At the rev-vdW-DF2 level, a neutral Mo vacancy (site 1 of 2) in NbMo3Se8 (space group P-6m2) (36-atom cell, from the pure elements) shows a formation energy of 5.26 eV.
At the GGA-PBEsol level, a neutral In-site vacancy (V_In) in MnCo4In (space group F-43m) (24-atom cell, chemical potentials of the pure elements) shows a formation energy of 2.81 eV.
At the HSE06 level, a neutral Zn-site vacancy (V_Zn) in SrMg2Zn2 (space group I4/mmm) (25-atom cell, chemical potentials of the pure elements) (remark: doubtful: it includes the strain energy of another functional's geometry) shows a formation energy of 0.74 eV.
At the GGA-PBEsol level, a neutral Mg antisite on the Sr site (Mg_Sr) (8-fold site) in Sr4Mg3Al (space group P4/mmm) (32-atom cell, chemical potentials of the pure elements) shows a formation energy of 0.43 eV.
At the r²SCAN level, a neutral S-site vacancy (V_S) (site 2 of 4) in Mg2Zn3S4Se (space group Cm) (30-atom cell, chemical potentials of the pure elements) shows a formation energy of 4.19 eV.
At the PET-OMat-S (machine-learned potential) level, a neutral Sc-site vacancy (V_Sc) in ScAu4Zn3 (space group P4/mmm) (32-atom cell, chemical potentials of the pure elements) shows a formation energy of 2.52 eV.
At the r²SCAN+D3(BJ) level, a neutral Al antisite on the Sc site (Al_Sc) (site 1 of 2) in Sc2GaAlN4 (space group Pm) (32-atom cell, chemical potentials of the pure elements) shows a formation energy of 0.70 eV.
At the optB88-vdW level, a neutral Si-site vacancy (V_Si) in LuPd2Si2 (space group I4/mmm) (25-atom cell, chemical potentials of the pure elements) (remark: doubtful: it includes the strain energy of another functional's geometry) shows a formation energy of 1.57 eV.
According to GGA-PBEsol, a neutral O vacancy (site 2 of 5) in CdZn7O8 (space group Pmm2) (32-atom cell, from the pure elements) has a formation energy of 3.83 eV.
At the rVV10 level, a neutral Sb-site vacancy (V_Sb) (site 2 of 4) in Bi2Sb4Se4Te5 (space group P1) (30-atom cell, chemical potentials of the pure elements) shows a formation energy of 1.65 eV.
At the PET-MAD-S 1.6 (machine-learned potential) level, a neutral In-site vacancy (V_In) in Zr2In (space group P6_3/mmc) (36-atom supercell, Zr-rich conditions) shows a formation energy of 2.00 eV.
According to PET-OMat-S+D3(BJ) (machine-learned potential), a neutral Se-site vacancy (V_Se) (site 1 of 6) in HfSnSSe3 (space group P3m1) (36-atom cell, chemical potentials of the pure elements) has a formation energy of 1.34 eV.
According to r²SCAN, a neutral Ag vacancy (next to 6 Ca and 3 Sr) in SrCa4Ag2 (space group P21/m) (28-atom cell, from the pure elements) has a formation energy of 1.02 eV.
According to PET-OMAD-S (machine-learned potential), a neutral W antisite on the Mo site (W_Mo) in WMoSiGe3 (space group Amm2) (36-atom cell, chemical potentials of the pure elements) has a formation energy of 0.60 eV.
At the r²SCAN+SOC level, a neutral Ga-site vacancy (V_Ga) in Sc3Rh4Ga (space group R-3m) (32-atom cell, chemical potentials of the pure elements) shows a formation energy of 3.08 eV.
At the r²SCAN+D4 level, neutral O at an interstitial site (O_i) in Ba2HgPSb (space group P-1) (30-atom cell, chemical potentials of the pure elements) shows a formation energy of -2.75 eV.